Computed values

compound & space group & functional & remark & magnetic moment [μB per atom] \\
\hline
Sn(NH$_{2}$)$_{2}$F$_{2}$ & C2/m, no. 12 & r2SCAN+rVV10 & - & 0.00 \\
Ti$_{2}$WGe$_{2}$ & Pmc2$_{1}$, no. 26 & r2SCAN & - & 0.00 \\
RbCO2Cl & C2/m & HSE06 & - & 0.00 \\
LiSnSb & P4/nmm, no. 129 & r2SCAN & - & 0.00 \\
Al2Se3 & Cc & r2SCAN & - & 0.00 \\
LaCuSi & P-6m2, no. 187 & r2SCAN & - & 0.00 \\
Li$_{3}$PdHF$_{2}$ & P3m1, no. 156 & r2SCAN & - & 0.00 \\
CaBe$_{2}$Si$_{2}$ & I4/mmm, no. 139 & PBEsol & - & 0.00 \\
PbTe & P-6m2, no. 187 & r2SCAN+rVV10 & - & 0.00 \\
LaGaN$_{2}$ & I-42d, no. 122 & r2SCAN & - & 0.00 \\
YSbTe & P4/nmm, no. 129 & r2SCAN & - & 0.00 \\
Li$_{3}$BiBr$_{3}$Cl$_{3}$ & P31m, no. 157 & r2SCAN & - & 0.00 \\
BaCaSi & Pnma, no. 62 & LAK & - & 0.00 \\
CsCd4As2I3 & P42/mmc & r2SCAN+rVV10 & - & 0.00 \\
NiBi$_{6}$I & C2/m, no. 12 & r2SCAN+rVV10 & - & 0.00 \\
Rb$_{3}$Mo$_{2}$O$_{6}$F$_{3}$ & Cm, no. 8 & r2SCAN & - & 0.00 \\
InGaTe2 & P63mc & HSE06+D3 & - & 0.00 \\
KSr3SnSb & Pmc21 & r2SCAN+rVV10 & - & 0.00 \\
Ga$_{2}$Al$_{4}$Si$_{5}$P$_{5}$ & R3m, no. 160 & r2SCAN & - & 0.00 \\
CaYAl$_{4}$ & F-43m, no. 216 & r2SCAN & - & 0.00 \\
ThPtBiH & F-43m, no. 216 & r2SCAN+rVV10 & - & 0.00 \\
KLi$_{5}$Se$_{3}$ & P3m1, no. 156 & r2SCAN+rVV10 & - & 0.00 \\
CaGaBr & P-3m1 & r2SCAN+rVV10 & - & 0.00 \\
Na3PO4 & Cc & r2SCAN & - & 0.00 \\
LaIrGe2 & Cmcm & r2SCAN & - & 0.00 \\
LiTaO$_{2}$F$_{2}$ & I-4m2, no. 119 & r2SCAN+rVV10 & - & 0.00 \\
LiZr$_{3}$P$_{4}$ & I4/mmm, no. 139 & PBEsol & - & 0.00 \\
Li2SnGeS4 & Fmm2 & r2SCAN+rVV10 & - & 0.00 \\
LuMnCoB$_{2}$ & I-4m2, no. 119 & r2SCAN & the magnetic order is undecided & 0.00 \\
CaCl$_{2}$F$_{12}$ & P4/nbm, no. 125 & r2SCAN & - & 0.00 \\
CdCrO$_{4}$ & Cmcm, no. 63 & r2SCAN & - & 0.00 \\
Bi2S3 & R-3m & r2SCAN+D4 & - & 0.00 \\